First-principles data

crystal & method & d(Bi-C) to the leaving ligand in the reactant [angstrom] & total Mayer-Wiberg bond order to the leaving ligand & relaxed bond force constant k$_{relaxed}$ for the bond that dissociates [N/m] & q$_{Bader}$(LG), reactant (LG = leaving group) [e] & vertical electronic dissociation energy (unrelaxed fragments) [kJ mol⁻¹] \\
\hline
gas-phase reaction BiMe3 → BiMe2 + Me & PBE0-D3(BJ) & 2.251 & 0.95 & 183 & -0.32 & 262 \\